{"compound": "amorphous In-Ga-Zn oxide (In:Ga:Zn = 2:3:1)", "system": "Ga atom (bonded to 5 O; 3.95 Å from the defect) at interstitial H (charge -1; as a hydroxyl; nearest metals Ga at 2.3 Å, Zn at 2.5 Å, In at 2.6 Å, Ga at 3.1 Å and In at 3.1 Å)", "method": "r²SCAN", "remark": "such values missed their lab check; a learned potential made the glass; metals trap two of the electrons, and in HSE06 such forms are almost never as stable as charge +1; includes a lasting rearrangement of the glass", "⁷¹Ga quadrupole coupling constant (C_Q) [MHz]": 12.9, "quadrupolar asymmetry": 0.19}
{"compound": "In-Ga-Zn oxide (amorphous, 1:4:1 metal atomic ratio)", "system": "Ga atom (with a share of the trapped electrons; neighbours O at 1.86, 1.87 and 2.03 Å; nearest metal Ga at 2.60 Å; 2.44 Å from the defect) at interstitial H (charge -1; as a hydroxyl; nearest metals Ga at 2.4 Å, Ga at 2.4 Å, Ga at 2.5 Å, In at 2.6 Å and Ga at 2.8 Å)", "method": "HSE06 on r²SCAN geometries", "remark": "such values missed their lab check; a learned potential made the glass; metals trap two of the electrons, and in HSE06 such forms are almost never as stable as charge +1; includes a lasting rearrangement of the glass", "⁷¹Ga quadrupole coupling constant (C_Q) [MHz]": 28.4, "quadrupolar asymmetry": 0.54}
{"compound": "amorphous Ga-Zn oxide (Ga:Zn = 2:1)", "system": "Ga atom (bonded to 4 O; 2.35 Å from the defect) at interstitial H (charge +1; as a hydroxyl; nearest metals Ga at 2.3 Å, Ga at 2.5 Å, Ga at 2.5 Å, Ga at 2.7 Å and Zn at 2.8 Å)", "method": "r²SCAN", "remark": "such values missed their lab check; a learned potential made the glass; includes a lasting rearrangement of the glass", "⁷¹Ga quadrupole coupling constant (C_Q) [MHz]": -15.6, "quadrupolar asymmetry": 0.82}
{"compound": "amorphous Ga-Zn oxide (Ga:Zn = 5:1)", "system": "Ga atom (bonded to 4 O; 2.15 Å from the defect) at an O vacancy (charge 0; the missing O was bonded to 3 Ga; nearest metals Ga at 1.5 Å, Ga at 1.6 Å, Ga at 2.1 Å, Ga at 3.6 Å and Ga at 3.7 Å)", "method": "r²SCAN", "remark": "such values missed their lab check; a learned potential made the glass", "⁷¹Ga quadrupole coupling constant (C_Q) [MHz]": 39.1, "quadrupolar asymmetry": 0.32}
{"compound": "Ga2O3 in the amorphous phase", "system": "Ga atom (bonded to 4 O at 1.79 to 1.87 Å), quenched sample no. 7, free of defects", "method": "LAK on r²SCAN geometries", "remark": "such values missed their lab check; a learned potential made the glass", "⁷¹Ga quadrupole coupling constant (C_Q) [MHz]": -19.2}
{"compound": "In-Ga-Zn oxide (amorphous, 1:3:6 metal atomic ratio)", "system": "Ga atom (bonded to 4 O; 3.77 Å from the defect) at an O vacancy holding two H (charge 0; as two H on metals; the missing O was bonded to 4 Zn; nearest metals Zn at 1.8 Å, Zn at 2.1 Å, Zn at 2.4 Å, Zn at 2.8 Å and Ga at 3.4 Å)", "method": "HSE06 on r²SCAN geometries", "remark": "such values missed their lab check; a learned potential made the glass", "⁷¹Ga quadrupole coupling constant (C_Q) [MHz]": 16.6}
{"compound": "amorphous InGaZnO4 (cooled at 3 K/ps)", "system": "Ga atom (bonded to 4 O; 3.39 Å from the defect) at an O vacancy with one H 3.7 Å away (charge -1; as H on metal; the missing O was bonded to 1 In, 1 Ga and 2 Zn; the metals nearest to the vacant site are Ga at 1.2 Å, Ga at 1.7 Å, Ga at 2.8 Å, Zn at 3.0 Å and In at 3.3 Å)", "method": "LAK on r²SCAN geometries", "remark": "such values missed their lab check; a learned potential made the glass; it may ionize in a larger cell; metals trap two of the electrons, and in HSE06 such forms are almost never as stable as charge +1", "⁷¹Ga quadrupole coupling constant (C_Q) [MHz]": -10.8}
{"compound": "amorphous In-Ga-Zn oxide (In:Ga:Zn = 2:1:3)", "system": "Ga atom (bonded to 4 O; 2.71 Å from the defect) at interstitial H (charge -1; as H on metal; nearest metals In at 1.9 Å, In at 2.5 Å, In at 2.5 Å, Zn at 2.5 Å and Ga at 2.7 Å)", "method": "r²SCAN", "remark": "such values missed their lab check; a learned potential made the glass; usually not the lowest form at this charge", "⁷¹Ga quadrupole coupling constant (C_Q) [MHz]": 17.0, "quadrupolar asymmetry": 0.73}